compound & case & functional & remark & stable charge with the Fermi level at the VBM of amorphous In2O3 [e] & stable charge with the Fermi level at the CBM of amorphous In2O3 [e] \\
\hline
Al_In defect near the interface between amorphous HfO2 and the amorphous In2O3 beneath it & at a depth of 3.0 Å in amorphous In2O3 from interface 1 & HSE06 & one site in one model; shallow levels aren't counted & 2 & 0.00 \\